According to r²SCAN, an ordered alloy with Rh on 1 of 16 Mo sites in Mo (Im-3m) (neutral Mo15Rh cell of symmetry Pm-3m, in tension along [100], other stresses relaxed) (remark: not checked against measurements; earlier instabilities weren't tested) has an ideal tensile strength (ITS, first local maximum in true stress) of 25.0 GPa, a critical engineering strain ε$_c$ at peak tensile stress of 12.5 % and a Δσ$_{ideal}$/σ$_{ideal}$(pure host) of -20.7 %.